Calculated properties

With PET-MAD-S 1.6 (machine-learned potential), we obtain for PbCdSeTe (R3m, no. 160) (-0.5% (0001) biaxial strain) a volume of 28.6 Å³ per atom.

With PBEsol, we obtain for TaCuAl10 (R-3, no. 148) (-2% axial strain in the [0001] direction) a mean transverse strain ε_trans of 0.696 %.

With r²SCAN, we obtain for BaMnS3 (P63/mmc, no. 194) (remark: doubtful) a mean density of states in a window of roughly ±0.2 eV centred on EF of 0.035 states/eV per atom and a spin polarisation of the electronic states near the Fermi level of -35.25 %.

Calculations on CaCdGe (P-62m, no. 189) with PBEsol yield a volume of 22.4 Å³ per atom.